DFT results

According to r2SCAN meta-GGA, Mg3Ni2Si3 in Cmcm has a reflectivity (450 nm) of 48 %, a reflectivity (550 nm) of 51 %, a reflectivity (633 nm) of 57 % and a reflectivity (650 nm) of 58 %.
At the r2SCAN meta-GGA level, ZrNiPd in C2/m shows a plasma energy of 3.51 eV, an rms Fermi velocity ⟨v_F²⟩^(1/2) of 3.39 ×10⁵ m/s, a ρλ of 15.1 ×10⁻¹⁶ Ω m², a lowest free-carrier plasma energy of 2.88 eV, a max. plasma freq. of 3.95 eV and a resistivity × MFP along the best axis of 12.6 ×10⁻¹⁶ Ω m².
According to HSE06 hybrid DFT, CsNaMg2As2 in P4mm has a calculated min. direct gap of 1.50 eV and a calculated fundamental gap including spin–orbit effects of 1.33 eV.
At the r²SCAN+rVV10 level, Bi8S3 in R-3m shows a total solar absorptance of an opaque surface of 47 %, a visible light transmission (VLT) through a 10 nm film of 15 %, a spectral width of the hyperbolic regime of 0.00 eV and a ⟨ε_2^inter⟩ (800–2500 nm) of 24.
At the r2SCAN meta-GGA level, LaPd2CuGa2 in Cmmm shows a bare intraband plasma frequency ħω_p of 4.94 eV, a lowest unscreened intraband plasma energy over electric-field directions of 3.79 eV, a ħω of the lowest plasmon of 13.15 eV, a −ε′/ε″ (633 nm) of 0.40, a total solar absorptance of an opaque surface of 39 % and a visible light transmission (VLT) through a 10 nm film of 37 %.
According to r²SCAN+rVV10, Na2USb2S6 in C2/m has a U–S nearest-neighbor distance of 2.67 angstrom, a Sb–S nearest-neighbor distance of 2.68 angstrom and a Na–S nearest-neighbor distance of 2.88 angstrom.
According to r2SCAN meta-GGA, YMg4Co in Pmma has a 4d-projected electron count per Y site in the occupied bands of 2.6, an Y 4d-band center vs. E_F (occupied states) of -1.26 eV, a 3d-projected electron count per Co site in the occupied bands of 8.1 and a Co 3d-band center vs. E_F (occupied states) of -1.74 eV.
At the r²SCAN+rVV10 level, NdTe3 in Cmcm shows a stiffness coefficient c11 of 102 GPa, a stiffness coefficient c12 of 13.6 GPa, a stiffness coefficient c13 of 62.8 GPa, a stiffness coefficient c22 of 57.1 GPa, a stiffness coefficient c23 of 13.2 GPa and a stiffness coefficient c33 of 103 GPa.
At the HSE06 hybrid DFT level, NaSbTeS in R3m shows a calculated min. direct gap of 1.96 eV, a calculated fundamental gap including spin–orbit effects of 1.36 eV and a calculated lowest direct energy gap with spin–orbit effects of 1.73 eV.
According to r²SCAN+rVV10, the 119Sn Mössbauer parameters of Rb2SnBr2Cl4 in I4/mmm has a tin isomer shift referenced to SnO2 or CaSnO3 of 0.78 mm/s, a nuclear quadrupole splitting of Sn of 0.05 mm/s, an EFG V_zz (Sn) of -0.62 ×10²¹ V/m² and a Sn quadrupolar asymmetry parameter η_Q of 0.00.
According to r2SCAN meta-GGA, RaLu2F8 in C2/m has a stiffness coefficient c11 of 197 GPa, a stiffness coefficient c12 of 49.9 GPa, a stiffness coefficient c13 of 56.4 GPa, a stiffness coefficient c22 of 179 GPa, a stiffness coefficient c23 of 63.3 GPa and a stiffness coefficient c33 of 165 GPa.
At the r²SCAN+U level, Cs2RbMnF6 in I4/m shows a 2p-projected electron count per F site in the occupied bands of 5.7 and an occupied F 2p band centre relative to the VBM of -3.56 eV.
According to r²SCAN+U, La2Mn3Sb3O14 in C2/m has a heat of formation of -2.31 eV atom⁻¹.
At the r2SCAN meta-GGA level, TlBi(SeO4)2 in R-3 shows an average volume per atom of 16.6 Å³/atom.
At the r²SCAN+U+rVV10 shifted to the HSE06 gap level, Fr3Fe2Br8 in Cm shows a calculated optical absorption onset relative to E_g of 0.31 eV, a direct absorption edge (α = 10 μm⁻¹) of 3.33 eV, a direct optical absorption coefficient α at λ = 589 nm of 0.00 per μm and an ideal solar cell efficiency η (thickness L = 0.5 μm, direct absorption) of 5.9 %.
At the r2SCAN meta-GGA level, Ga3Ge in Pm-3m shows a shortest Ga–Ga distance of 2.95 angstrom and a Ga–Ge nearest-neighbor distance of 2.95 angstrom.
According to r2SCAN meta-GGA, the 151Eu Mössbauer parameters of LiEu4Ti3O12 in P-1 has a site-averaged isomer shift δ_IS (rel. to EuF3) of -2.1 mm/s.
At the r²SCAN shifted to the HSE06 gap level, SrTiV2O8 in C2/m shows an index of refraction at 9° to the a-axis for a wavelength of 589 nm of 2.12, a refractive index n along [010] at λ = 589 nm of 2.13 and an index of refraction at 589 nm almost perpendicular to the ab-plane of 2.15.
According to r²SCAN+U, PbFeO4 in P2/c has an absolute value of the spin moment μ_S at the Fe site (SOC included) of 3.30 Bohr magnetons.
At the r²SCAN+rVV10 level, La2AlTe in Cmcm shows a shortest Al–Al distance of 2.79 angstrom and a La–Te nearest-neighbor distance of 3.21 angstrom.
According to r²SCAN+rVV10, CsPO2S in P-1 has a stiffness coefficient c45 of -1.2 GPa, a stiffness coefficient c46 of -0.5 GPa and a stiffness coefficient c56 of 0.6 GPa.
According to r²SCAN+rVV10, C20H8CoN6S8 in P-1 has a heat of formation of 0.22 eV atom⁻¹.
At the r2SCAN meta-GGA level, Co2GaAl in P4/mmm shows an EFG V_zz (Co) of 2.05 ×10²¹ V/m², a Co quadrupolar asymmetry parameter η_Q of 0.17, a size of the Co NMR quadrupolar coupling C_Q of 20.8 MHz, a highest Co NQR frequency of 4.45 MHz, an EFG V_zz (Ga) of 0.65 ×10²¹ V/m² and a Ga quadrupolar asymmetry parameter η_Q of 0.00.
At the r2SCAN meta-GGA level, La5Co2Zn2 in Cmce shows a CIELAB lightness L* of 82, a CIELAB a* of -1, a colour coordinate b* of 3 and a C* value in CIELAB color space of 3.